First-principles data

When an In atom (bonded to 6 O; 2.89 Å from the defect) at interstitial H (charge -1; as a hydroxyl; nearest metals In at 2.4 Å, In at 2.5 Å, In at 2.6 Å, In at 2.9 Å and In at 3.1 Å) in amorphous In-Ga-Zn oxide (In:Ga:Zn = 10:1:1) is calculated with DFT-r2SCAN (remark: such values missed their lab check, which had only other elements; a learned potential made the glass; it may ionize in a larger cell; metals trap two of the electrons, and in HSE06 such forms are almost never as stable as charge +1), the ¹¹⁵In nuclear quadrupole coupling constant (C_Q) is 196 MHz and the EFG tensor asymmetry is 0.88.

We ran RPBE on V migration by the vacancy mechanism in fcc Ir in Fm-3m (path: the lowest for long-range travel, on Ir's site, paired with a vacancy of Ir) (remark: a rival form or path lies close; the same calculation in PBEsol missed its lab check) and found that its migration volume (positive if pressure raises the barrier) is 3.3 Å³, its dE_m/dε for in-plane biaxial strain, (111) plane (ε > 0 in tension, min. over orientations) is -165 meV/%, its biaxial strain sensitivity of the activation energy for migration, (111) plane, tension positive, signed maximum over orientations is -80 meV/%, its lowest (signed) strain coefficient of the migration energy among orientations, under uniaxial tension along [100] is -142 meV/% and its highest change in migration barrier per unit tensile strain over all orientations, uniaxial stress along [100] is 25 meV/%.

When a Zn atom (bonded to 4 O; 2.70 Å from the defect) at interstitial H (charge -1; as a hydroxyl; nearest metals Ga at 2.4 Å, Ga at 2.5 Å, Zn at 2.6 Å, Zn at 2.7 Å and In at 2.8 Å) in amorphous InGaZnO_x (In/Ga/Zn molar ratio 1/3/2) is calculated with LAK on r2SCAN geometries (remark: such values missed their lab check; a learned potential made the glass; metals trap two of the electrons, and in HSE06 such forms are almost never as stable as charge +1), the zinc-67 quadrupolar coupling C_Q is -29.8 MHz.

When ZrCl4 on TiN(111) with the next N layer replaced by a full layer of O (molecularly adsorbed at 1.08 per nm²) is calculated with r2SCAN+rVV10 (remark: not checked against measurements; an idealized termination; at best metastable, as a reacted form is lower in r2SCAN+rVV10), the adsorption energy (negative if bound) is -0.49 eV.

We ran optB88-vdW//rev-vdW-DF2 on the reaction Cu(hfac)2* → Cu(CF3C(O)CC(CF3)O)(hfac)* + H* on Al-terminated θ-CuAl2(001) precovered with 2.7 CH3 per nm² (1.83 nm² cell, hfac: hexafluoroacetylacetonate) (remark: the same calculation in rev-vdW-DF2 missed its lab check on clean surfaces' barriers; the barrier may be too high, as the path starts above the reactants' lowest state; the surface itself rearranges) and found that its transition-state energy relative to the gas-phase reactant is -4.12 eV and its change in apparent activation energy relative to the clean surface, both measured from the gas phase is 0.34 eV.

We ran r2SCAN ΔSCF on r2SCAN+rVV10 geometries on a C atom (bonded to 3 H and Si; one of 2 alike) of intact adsorbed SiMe2(NMe2)2 on pristine Mo(110) (surface coverage 0.89 nm⁻²) (remark: its lab check passed, but had no case like this; at best metastable, as a reacted form is lower; the hole is probably overscreened in this small cell) and found that its C 1s core-level binding energy (CLBE, Fermi-level reference, aligned to one measured peak) is 284.74 eV.

We ran DFT-HSE06 on Mg_{Si}-P_{Si} in alpha-quartz SiO2 (charge 0, spin 1/2, about C1 symmetry, nucleus: O with 1 Si at 1.65 Å and 1 Mg at 1.99 Å, with the most spin) (remark: HSE06, which gave the structure, may spread the hole too far) and found that its PAW-sphere p spin population of the atom is 0.612 electrons.

We ran HSE06 on r2SCAN geometries on a Zn atom (bonded to 4 O at 1.90 to 2.17 Å) in a-InGaZnO4 (low density, 4.75 g/cc) (defect-free, melt-quenched sample 2) (remark: such values missed their lab check; a learned potential made the glass) and found that its zinc-67 quadrupolar coupling C_Q is 24.6 MHz.

We ran DFT-r2SCAN on an O atom (bonded to 1 In and 3 Zn at 1.95 to 2.15 Å) in amorphous In-Zn-O with In:Zn = 1:3 (defect-free, melt-quenched sample 4) (remark: such values missed their lab check; a learned potential made the glass; the sign means little, as η is near 1) and found that its ¹⁷O NMR quadrupolar coupling parameter C_Q is 1.97 MHz and its EFG tensor asymmetry is 0.92.

We ran r2SCAN (VASP) on Te substituting for Si at an intrinsic stacking fault (ISF) on (111) in Si in Fd-3m (q = 0, with respect to the same defect in the bulk) (remark: not checked against measurements) and found that its site energy at 0.4 Å from the fault center (hexagonal stacking) is -0.165 eV, its site energy at 2.8 Å from the fault center (hexagonal stacking) is 0.047 eV, its relative energy of the site with local cubic stacking at a distance of 3.6 Å from the middle of the fault is -0.103 eV, its relative energy of the site with local cubic stacking at a distance of 5.9 Å from the middle of the fault is 0.046 eV and its relative energy of the site with local cubic stacking at a distance of 9.8 Å from the middle of the fault is -0.005 eV.

We ran r2SCAN with half a core hole on an O atom (neighbours Ga at 1.92 Å (which has 4 O), In at 2.11 Å (5 O), In at 2.25 Å (6 O), In at 2.45 Å (5 O)) in amorphous InGaZnO_x (In/Ga/Zn molar ratio 2/1/1) (melt-quench model no. 3, without defects, 1 eV smearing, energy calibration from the experimental ZnO peak position) (remark: not checked against measurements; a learned potential made the glass) and found that its X-ray absorption cross-section σ at O K-edge peak 1 of 4 is 1.23 Mb, its σ_peak (O K-edge, 2nd of 4 peaks) is 1.02 Mb, its O K-edge XANES peak cross-section (peak 3 of 4) is 0.81 Mb and its photoabsorption cross-section σ at O K-edge peak 4 of 4 is 0.63 Mb.

When an extra Ga atom in amorphous Al2O3 (charge 0, mean over cells' lowest sites) is calculated with DFT-r2SCAN (remark: a learned potential made the glass; charge or spin leaves the guest in some cells), the Q_B(Ga) is 0.29 e and the total magnetization is 1 μ_B.

When NH adsorbed on Co(0001) is calculated with rev-vdW-DF2, the net atoms-in-molecules (AIM) charge of the adsorbate is -0.68 e, the work function change upon adsorption at one adsorbate per 0.85 nm² is -0.34 eV and the highest harmonic wavenumber of the adsorbate is 3359 cm-1.

We ran r2SCAN+rVV10 on the reaction PH3(g) + H* → PH2* + H2(g) (exchange with a surface group; the molecule's H atom bonds to the surface group's H atom, and the rest of the molecule stays on the surface) at a surface P atom on H-covered GaP(001)-2×2 (one H on each dimer, 1.18 nm² cell) and found that its ZPE correction to the activation barrier, relative to the adsorbed state is -0.10 eV, its zero-point correction to E_TS, with the separated reactants as the zero of energy is -0.05 eV, its change in zero-point energy on adsorption, before reaction is 0.04 eV and its zero-point vibrational contribution to the energy of reaction, from isolated reactants to isolated products is -0.12 eV.

We ran PBE0-D3(BJ)//ωB97X-D3(BJ) on the gas-phase dissociative electron attachment e⁻ + Mg(NEtMe)(OH) → Mg(OH)⁻ + NEtMe (remark: not checked against measurements) and found that its thermodynamic threshold (T = 0 K) is 1.61 eV.

We ran B2GP-PLYP-D3(BJ)//ωB97X-D3(BJ) on gaseous Mo(O)HCl⁺ (quartet, rearranged, cation of: chlorohydridooxomolybdenum) and found that its relative electronic energy of the doublet state (quartet = 0) is 0.07 eV.

We ran r2SCAN+rVV10 on bare bixbyite Y2O3(111) (1.94 nm² cell) and found that its E_VBM − E_vac of the slab is -5.70 eV and its absolute conduction band edge energy of the slab (vacuum scale) is -2.19 eV.

We ran RPBE + dilute-defect thermodynamics on AlAu in P21/m (Au excess of 0.2 at.%, monoclinic cell setting with β = 92°) (remark: the same calculation in r2SCAN missed its lab check on diffusion in compounds) and found that its effective activation energy at 300 °C of diffusion by the Al vacancy, formation plus migration (across (100)) is 0.93 eV and its effective activation energy at 300 °C of diffusion by the Au interstitial, formation plus migration (across (100)) is 1.94 eV.

When a C dangling bond (three Si back bonds) near the interface of SiO2 with the polar faces of 4H-SiC (0.8 Å into the 4H-SiC from interface 2, the C face, (000-1), of 4H-SiC against SiO2, total charge 0, reaction: C• + H2 → C-H + H) is calculated with DFT-r2SCAN (remark: one path at one site in one model; the H2 is bound to the site; the released atom ends up bonded, not free; the start is hardly a minimum; the same calculation in HSE06 missed its lab check), the forward barrier height is 0.00 eV and the ΔE_rxn is -0.92 eV.

When gaseous SnCl2(OiPr) (name: dichloro(isopropoxo)tin) is calculated with ωB97M-V//ωB97X-D3(BJ) (remark: not checked against measurements), the vertical ionisation energy (VIE) is 9.07 eV, the vertical electron affinity EA_v is 2.93 eV, the adiabatic electron affinity is 3.85 eV and the anion VDE is 4.46 eV.

When a •Si≡Si_3 centre near the interface of Si(001)/SiO2/HfO2 (0.6 Å into the Si from interface 4, the lower (001) face of Si against SiO2, total charge 0, reaction: Si• + HF → Si-F + H) is calculated with RPBE (remark: one path at one site in one model; the released atom ends up bonded, not free; not checked against measurements), the backward barrier is 1.09 eV.

When the reaction Hf* + 4 F* + 4 NH3(g) → Hf vacancy + Hf(NH2)4(g) + 4 HF(g) at a top Hf atom (originally bonded to already come out onto the surface, 6.3 Å from its site, and has 6 F) on fluorinated m-HfO2(-111), F areal density 18.3 × 10¹⁴ cm⁻² (reconstructed surface, 1.31 nm² cell) is calculated with RPBE//r2SCAN+rVV10 (remark: r2SCAN+rVV10 missed its lab check on which materials etch; the surface has many rebuilt forms, and lower ones may exist; the surface is metastable, as it has a lower form), the overall reaction energy per removed atom is 6.07 eV.

When the 180° ferroelectric domain wall on (110) in tetragonal KNbO3 (biaxially strained by -3% in the plane perpendicular to the polarization) is calculated with DFT-r2SCAN (remark: not checked against measurements; the path didn't fully converge), the activation energy per unit area for moving the entire domain wall one step is 387.5 mJ/m².

When an additional copper atom in the amorphous W36Si14N50 matrix (relaxation started from the biggest holes in the network, averaged over sites) is calculated with DFT-r2SCAN (remark: a learned potential made the glass), the atoms-in-molecules (AIM) charge on Cu at the saddle of the easiest diffusion jump is 0.40 e, the Bader volume of Cu at the transition state of the easiest hop is 12.3 Å³, the on-site magnetic moment of copper at the saddle point of the lowest-activation-energy hop is 0.0 μ_B and the nearest-neighbour distance of Cu at the saddle point of the lowest-barrier hop is 1.99 Å.

When the P_{O} defect in alpha-Al2O3 in R-3c (net magnetization 0 μB (q = +7), 1 μB (q = +6)) is calculated with HISS (remark: it has rearranged away from the named sites; one charge is never the lowest (negative U); the same atoms are lower as another defect; an unsure charge correction; such values missed their lab check), the vertical emission energy for radiative electron capture at charge state +7 is 3.56 eV, the vertical absorption energy for exciting an electron from the defect at charge +6 to the conduction band is 7.30 eV, the vertical luminescence energy for valence-band hole capture, initial defect charge +6 is 2.15 eV and the vertical optical transition energy for hole ionization at q = +7 is 5.88 eV.

We ran rev-vdW-DF2 on solid Ga(C7H9N)Cl2H (C7H9N has SMILES Cc1cncc(C)c1) (molecular solid, space group: P21/c, formula units per primitive cell: 4) (remark: this method missed its lab check on differences between like compounds) and found that its Δ_subE_ZPE is -3.9 kJ/mol.

We ran rev-vdW-DF2 on CH2CH2CHC adsorbed on Rh(211) and found that its net atoms-in-molecules (AIM) charge of the adsorbate is -0.40 e, its work function change upon adsorption at one adsorbate per 1.07 nm² is -0.46 eV and its highest harmonic wavenumber of the adsorbate is 2988 cm-1.

When the electron-induced dipolar dissociation of gaseous CF3CH2I into F⁻ and CH2ICF2⁺ (parent molecule: 1,1,1-trifluoro-2-iodoethane) is calculated with r2SCAN-D4//ωB97X-D3(BJ) (remark: not checked against measurements), the thermodynamic threshold (T = 0 K) is 9.51 eV.

We ran r2SCAN on r2SCAN+rVV10 geometries on the reaction B-N + H2 → B-H + H-N of one molecule with one B-N bond in amorphous sp² network of BN (one scissile bond of 1.51 Å chosen for a low-energy transition state and product, 3 N around the attacked B, 3 B around the leaving N at 105° and 135° to the scissile bond) (remark: barely checked against measurements; the glass is a bond-switching model; probably about 0.2 eV too low, to judge by coupled cluster on molecules; the highest of 3 saddles) and found that its E(TS) − E(free molecule) − E(empty glass) is 1.21 eV and its activation barrier ΔE‡ referenced to the molecule's most stable precursor state at the bond is 1.00 eV.

When the Sb_{N} defect in GaN (charge +1, spin 1/2, about C1 symmetry, nucleus: Ga with 4 N at 1.92 to 1.95 Å, 4.98 Å from the atom with the most spin) is calculated with DD-PBE0 on HSE06 geometries, the ⁶⁹Ga quadrupolar coupling constant C_Q is -8.66 MHz and the net spin within the atom's Voronoi cell is 0.006 electrons.

We ran DFT-HSE06 on wurtzite GaN with Li on 4.17% of the cation sites and P on 4.17% of the cation sites (stress-free, one quasi-random Ga44Li2P2N48 cell) (remark: not checked against measurements) and found that its low-frequency dielectric constant for E ⊥ c, clamped cell is 9.70 and its ε_33^S (static) is 10.69.

When B on S's site in 2H-WS2 in P63/mmc is calculated with r2SCAN+rVV10 with HSE06 band edges, the most positive stable charge state is 0.00 e and the minimum stable charge state is -1 e.